According to G0W0@ωB97X-D3(BJ)//ωB97X-D3(BJ), gaseous InBr3 (name: indium tribromide) (remark: not checked against measurements) has a binding energy of occupied level 2, counted from the highest, with levels of like energy grouped of 11.1 eV, a binding energy of occupied level 3, counted from the highest, with levels of like energy grouped of 11.7 eV, a binding energy of occupied level 4, counted from the highest, with levels of like energy grouped of 12.4 eV, a binding energy of occupied level 5, counted from the highest, with levels of like energy grouped of 14.9 eV, a binding energy of occupied level 6, counted from the highest, with levels of like energy grouped of 23.9 eV and a binding energy of occupied level 7, counted from the highest, with levels of like energy grouped of 24.4 eV.

At the G0W0@ωB97X-D3(BJ)//ωB97X-D3(BJ) level, gaseous GaFBr2 (name: dibromofluorogallium) (remark: not checked against measurements) shows a binding energy of occupied level 2, counted from the highest, with levels of like energy grouped of 11.8 eV, a binding energy of occupied level 3, counted from the highest, with levels of like energy grouped of 12.0 eV, a binding energy of occupied level 4, counted from the highest, with levels of like energy grouped of 12.7 eV, a binding energy of occupied level 5, counted from the highest, with levels of like energy grouped of 14.3 eV, a binding energy of occupied level 6, counted from the highest, with levels of like energy grouped of 14.8 eV and a binding energy of occupied level 7, counted from the highest, with levels of like energy grouped of 14.9 eV.

At the G0W0@ωB97X-D3(BJ)//ωB97X-D3(BJ) level, gaseous Te(tBu)Cl (name: (tert-butyl)chlorotellurium) (remark: not checked against measurements) shows a binding energy of occupied level 2, counted from the highest, with levels of like energy grouped of 10.0 eV, a binding energy of occupied level 3, counted from the highest, with levels of like energy grouped of 11.8 eV, a binding energy of occupied level 4, counted from the highest, with levels of like energy grouped of 12.3 eV, a binding energy of occupied level 5, counted from the highest, with levels of like energy grouped of 12.4 eV, a binding energy of occupied level 6, counted from the highest, with levels of like energy grouped of 12.6 eV and a binding energy of occupied level 7, counted from the highest, with levels of like energy grouped of 13.5 eV.

According to G0W0@ωB97X-D3(BJ)//ωB97X-D3(BJ), gaseous AlH2Et (name: ethyldihydridoaluminium) (remark: not checked against measurements) has a binding energy of occupied level 2, counted from the highest, with levels of like energy grouped of 11.2 eV, a binding energy of occupied level 3, counted from the highest, with levels of like energy grouped of 12.6 eV, a binding energy of occupied level 4, counted from the highest, with levels of like energy grouped of 13.0 eV, a binding energy of occupied level 5, counted from the highest, with levels of like energy grouped of 13.9 eV, a binding energy of occupied level 6, counted from the highest, with levels of like energy grouped of 15.0 eV and a binding energy of occupied level 7, counted from the highest, with levels of like energy grouped of 15.3 eV.

According to G0W0@ωB97X-D3(BJ)//ωB97X-D3(BJ), gaseous InCl(NH3) (name: amminechloroindium) (remark: not checked against measurements) has a binding energy of occupied level 2, counted from the highest, with levels of like energy grouped of 10.3 eV, a binding energy of occupied level 3, counted from the highest, with levels of like energy grouped of 11.4 eV, a binding energy of occupied level 4, counted from the highest, with levels of like energy grouped of 13.2 eV, a binding energy of occupied level 5, counted from the highest, with levels of like energy grouped of 17.5 eV, a binding energy of occupied level 6, counted from the highest, with levels of like energy grouped of 22.9 eV and a binding energy of occupied level 7, counted from the highest, with levels of like energy grouped of 23.9 eV.

At the G0W0@ωB97X-D3(BJ)//ωB97X-D3(BJ) level, gaseous Sr(allyl)2 (name: bis(allyl)strontium) (remark: not checked against measurements) shows a binding energy of occupied level 2, counted from the highest, with levels of like energy grouped of 10.7 eV, a binding energy of occupied level 3, counted from the highest, with levels of like energy grouped of 11.2 eV, a binding energy of occupied level 4, counted from the highest, with levels of like energy grouped of 12.4 eV, a binding energy of occupied level 5, counted from the highest, with levels of like energy grouped of 12.9 eV, a binding energy of occupied level 6, counted from the highest, with levels of like energy grouped of 14.3 eV and a binding energy of occupied level 7, counted from the highest, with levels of like energy grouped of 15.6 eV.

At the G0W0@ωB97X-D3(BJ)//ωB97X-D3(BJ) level, gaseous Al(OEt)3 (name: triethoxoaluminium) (remark: not checked against measurements) shows a binding energy of occupied level 2, counted from the highest, with levels of like energy grouped of 11.0 eV, a binding energy of occupied level 3, counted from the highest, with levels of like energy grouped of 13.4 eV, a binding energy of occupied level 4, counted from the highest, with levels of like energy grouped of 13.6 eV, a binding energy of occupied level 5, counted from the highest, with levels of like energy grouped of 14.4 eV, a binding energy of occupied level 6, counted from the highest, with levels of like energy grouped of 14.8 eV and a binding energy of occupied level 7, counted from the highest, with levels of like energy grouped of 15.6 eV.

According to G0W0@ωB97X-D3(BJ)//ωB97X-D3(BJ), gaseous ZnEt(NEtMe) (name: ethyl(ethylmethylamido)zinc) (remark: not checked against measurements) has a binding energy of occupied level 2, counted from the highest, with levels of like energy grouped of 9.6 eV, a binding energy of occupied level 3, counted from the highest, with levels of like energy grouped of 11.3 eV, a binding energy of occupied level 4, counted from the highest, with levels of like energy grouped of 12.3 eV, a binding energy of occupied level 5, counted from the highest, with levels of like energy grouped of 12.3 eV, a binding energy of occupied level 6, counted from the highest, with levels of like energy grouped of 12.5 eV and a binding energy of occupied level 7, counted from the highest, with levels of like energy grouped of 12.7 eV.

According to G0W0@ωB97X-D3(BJ)//ωB97X-D3(BJ), gaseous SnCl2(NHMe2) (name: dichloro(dimethylamine)tin) (remark: not checked against measurements) has a binding energy of occupied level 2, counted from the highest, with levels of like energy grouped of 10.5 eV, a binding energy of occupied level 3, counted from the highest, with levels of like energy grouped of 10.8 eV, a binding energy of occupied level 4, counted from the highest, with levels of like energy grouped of 10.9 eV, a binding energy of occupied level 5, counted from the highest, with levels of like energy grouped of 11.4 eV, a binding energy of occupied level 6, counted from the highest, with levels of like energy grouped of 11.9 eV and a binding energy of occupied level 7, counted from the highest, with levels of like energy grouped of 12.0 eV.

At the G0W0@ωB97X-D3(BJ)//ωB97X-D3(BJ) level, gaseous SnCl3(StBu) (name: (tert-butanethiolato)trichlorotin) (remark: not checked against measurements) shows a binding energy of occupied level 2, counted from the highest, with levels of like energy grouped of 11.1 eV, a binding energy of occupied level 3, counted from the highest, with levels of like energy grouped of 11.8 eV, a binding energy of occupied level 4, counted from the highest, with levels of like energy grouped of 12.2 eV, a binding energy of occupied level 5, counted from the highest, with levels of like energy grouped of 12.8 eV, a binding energy of occupied level 6, counted from the highest, with levels of like energy grouped of 13.0 eV and a binding energy of occupied level 7, counted from the highest, with levels of like energy grouped of 13.7 eV.

According to G0W0@ωB97X-D3(BJ)//ωB97X-D3(BJ), gaseous ZnCl(NiPr2) (name: chloro(diisopropylamido)zinc) (remark: not checked against measurements) has a binding energy of occupied level 2, counted from the highest, with levels of like energy grouped of 11.0 eV, a binding energy of occupied level 3, counted from the highest, with levels of like energy grouped of 11.3 eV, a binding energy of occupied level 4, counted from the highest, with levels of like energy grouped of 12.0 eV, a binding energy of occupied level 5, counted from the highest, with levels of like energy grouped of 12.2 eV, a binding energy of occupied level 6, counted from the highest, with levels of like energy grouped of 12.7 eV and a binding energy of occupied level 7, counted from the highest, with levels of like energy grouped of 12.8 eV.

According to G0W0@ωB97X-D3(BJ)//ωB97X-D3(BJ), gaseous GaF3(CO) (name: carbonyltrifluorogallium) (remark: not checked against measurements) has a binding energy of occupied level 2, counted from the highest, with levels of like energy grouped of 14.7 eV, a binding energy of occupied level 3, counted from the highest, with levels of like energy grouped of 15.8 eV, a binding energy of occupied level 4, counted from the highest, with levels of like energy grouped of 16.6 eV, a binding energy of occupied level 5, counted from the highest, with levels of like energy grouped of 18.6 eV, a binding energy of occupied level 6, counted from the highest, with levels of like energy grouped of 19.0 eV and a binding energy of occupied level 7, counted from the highest, with levels of like energy grouped of 21.8 eV.